{"compound": "orthorhombic AlI3Cl4 (102) surface", "space_group": "Pmn21", "method": "r²SCAN+rVV10", "remark": "may be polar", "surface energy [J/m2]": 0.16}
{"compound": "rhombohedral NaBi2FeO6 (01-12) surface", "space_group": "R3", "method": "r²SCAN+U", "remark": "may be polar", "surface energy [J/m2]": 0.78}
{"compound": "CsCl-type VFe (210) surface", "method": "r2SCAN", "surface energy [J/m2]": 2.71}
{"compound": "orthorhombic Ba2SrO3 (101) surface", "space_group": "Immm", "method": "r²SCAN+rVV10", "surface energy [J/m2]": 0.78}
{"compound": "triclinic K4ThO4 (011) surface", "space_group": "P-1", "method": "r2SCAN", "surface energy [J/m2]": 0.23}
{"compound": "SrZrSe3", "space_group": "Pnma", "system": "(101) surface", "method": "r2SCAN", "surface energy [J/m2]": 0.30}
{"compound": "Mg4TiN4", "space_group": "Cmcm", "system": "(101) surface", "method": "r2SCAN", "surface energy [J/m2]": 1.68}
{"compound": "Fe7Ni2", "space_group": "P-3m1", "system": "(10-16) surface", "method": "r2SCAN", "surface energy [J/m2]": 2.56}
{"compound": "cubic Mg3HgS4 (210) surface", "space_group": "P-43m", "method": "r2SCAN", "surface energy [J/m2]": 0.77}
{"compound": "rhombohedral MgIn5S8 (0001) surface", "space_group": "R-3m", "method": "r2SCAN", "surface energy [J/m2]": 0.30}
{"compound": "orthorhombic BaZr2O5 (100) surface", "space_group": "Cmcm", "method": "r2SCAN", "surface energy [J/m2]": 0.98}
{"compound": "monoclinic Ag2P3 (110) surface", "space_group": "C2/m", "method": "r2SCAN", "surface energy [J/m2]": 0.72}